DFT results

- amorphous InGaZnO₄ generated with a cooling rate of 270 K/ps, Zn atom (bonded to 5 O; to 4 O without the defect; 3.47 Å from the defect) at an O vacancy holding one H (charge -1; as H on metal; the missing O was bonded to 2 In and 2 Zn; nearest metals Zn at 1.9 Å, In at 2.0 Å, In at 2.5 Å, Zn at 2.8 Å and In at 3.5 Å): r2SCAN (remark: such values missed their lab check; a learned potential made the glass; metals trap two of the electrons, and in HSE06 such forms are almost never as stable as charge +1; includes a lasting rearrangement of the glass) zinc-67 quadrupolar coupling C_Q 22.3 MHz, electric field gradient asymmetry parameter 0.47
- amorphous indium zinc oxide with an atomic In:Zn ratio of 1:3, Zn atom (bonded to 4 O; 2.73 Å from the defect) at an O vacancy (charge 0; the missing O was bonded to 3 In and 1 Zn; nearest metals In at 2.0 Å, In at 2.0 Å, In at 2.7 Å, Zn at 2.7 Å and Zn at 2.9 Å): HSE06 on r2SCAN geometries (remark: such values missed their lab check; a learned potential made the glass; it may ionize in a larger cell; the sign means little, as η is near 1) zinc-67 quadrupolar coupling C_Q -25.1 MHz
- a-InGaZnO (In:Ga:Zn = 1:1:2), Zn atom (bonded to 4 O at 1.91 to 2.09 Å), quenched sample no. 1, free of defects: r2SCAN (remark: such values missed their lab check; a learned potential made the glass; the sign means little, as η is near 1) zinc-67 quadrupolar coupling C_Q 15.9 MHz, electric field gradient asymmetry parameter 0.96
- a-InGaZnO (In:Ga:Zn = 1:1:4), Zn atom (with a share of the trapped electrons; neighbours O at 1.96 and 1.97 Å; nearest metal Zn at 2.42 Å; 1.66 Å from the defect) at an O vacancy holding one H (charge -1; as H on metal; the missing O was bonded to 4 Zn; nearest metals Zn at 1.5 Å, Zn at 1.7 Å, In at 2.1 Å, Zn at 2.7 Å and Zn at 3.3 Å): HSE06 on r2SCAN geometries (remark: such values missed their lab check; a learned potential made the glass; it may ionize in a larger cell; metals trap two of the electrons, and in HSE06 such forms are almost never as stable as charge +1) zinc-67 quadrupolar coupling C_Q 38.8 MHz, electric field gradient asymmetry parameter 0.35
- a-InGaZnO (In:Ga:Zn = 3:1:2), Zn atom (bonded to 4 O; 3.59 Å from the defect) at an O vacancy holding two H (charge 0; as two H on metals; the missing O was bonded to 4 In; nearest metals In at 1.9 Å, In at 2.2 Å, In at 2.4 Å, In at 2.4 Å and Ga at 3.4 Å): r2SCAN (remark: such values missed their lab check; a learned potential made the glass) zinc-67 quadrupolar coupling C_Q -26.4 MHz, electric field gradient asymmetry parameter 0.11
- amorphous Ga-Zn oxide (Ga:Zn = 2:1), Zn atom (bonded to 4 O at 1.93 to 2.15 Å), defect-free, quenched sample 2: LAK on r2SCAN geometries (remark: such values missed their lab check; a learned potential made the glass) zinc-67 quadrupolar coupling C_Q 25.4 MHz
- amorphous In-Zn oxide (In:Zn = 1:5), Zn atom (bonded to 4 O; 3.13 Å from the defect) at an O vacancy (charge +2; the missing O was bonded to 4 Zn; nearest metals Zn at 1.7 Å, Zn at 2.1 Å, Zn at 2.9 Å, Zn at 2.9 Å and Zn at 3.0 Å): r2SCAN (remark: such values missed their lab check; a learned potential made the glass) zinc-67 quadrupolar coupling C_Q 20.0 MHz, electric field gradient asymmetry parameter 0.21
- a-InGaZnO (In:Ga:Zn = 3:1:1), Zn atom (bonded to 4 O; 2.78 Å from the defect) (the higher in coupling of 2 such) at an O vacancy holding two H (charge 0; as two H on metals; the missing O was bonded to 1 In and 3 Zn; nearest metals Zn at 1.9 Å, Zn at 2.1 Å, In at 2.1 Å, Zn at 2.8 Å and Zn at 3.3 Å): r2SCAN (remark: such values missed their lab check; a learned potential made the glass) zinc-67 quadrupolar coupling C_Q 26.9 MHz, electric field gradient asymmetry parameter 0.07
- a-InGaZnO (In:Ga:Zn = 1:3:2), Zn atom (bonded to 5 O at 1.95 to 2.26 Å), quenched sample no. 3, free of defects: LAK on r2SCAN geometries (remark: such values missed their lab check; a learned potential made the glass) zinc-67 quadrupolar coupling C_Q 19.3 MHz
- a-InGaZnO (In:Ga:Zn = 2:1:2), Zn atom (bonded to 4 O at 1.91 to 2.08 Å), quenched sample no. 3, free of defects: r2SCAN (remark: such values missed their lab check; a learned potential made the glass) zinc-67 quadrupolar coupling C_Q -25.9 MHz, electric field gradient asymmetry parameter 0.75
- a-InGaZnO (In:Ga:Zn = 2:1:1), Zn atom (neighbours O at 1.97, 2.01, 2.03 and 2.49 Å; H at 1.66 Å; nearest metal Zn at 3.04 Å; 1.66 Å from the defect) at an O vacancy holding two H (charge 0; as two H on metals; the missing O was bonded to 1 In, 1 Ga and 2 Zn; nearest metals In at 1.9 Å, Ga at 2.0 Å, Zn at 2.1 Å, Zn at 2.2 Å and Zn at 3.6 Å): r2SCAN (remark: such values missed their lab check; a learned potential made the glass; the sign means little, as η is near 1) zinc-67 quadrupolar coupling C_Q -18.1 MHz, electric field gradient asymmetry parameter 0.92
- amorphous gallium zinc oxide with an atomic Ga:Zn ratio of 1:5, Zn atom (neighbours O at 1.96, 2.03, 2.04 and 2.07 Å; nearest metal Zn at 3.05 Å; 2.4 Å from the defect) at interstitial H (charge +1; as a hydroxyl; nearest metals Zn at 2.4 Å, Zn at 2.4 Å, Zn at 2.6 Å, Zn at 2.8 Å and Zn at 2.8 Å): HSE06 on r2SCAN geometries (remark: such values missed their lab check; a learned potential made the glass; includes a lasting rearrangement of the glass) zinc-67 quadrupolar coupling C_Q 18.9 MHz, electric field gradient asymmetry parameter 0.72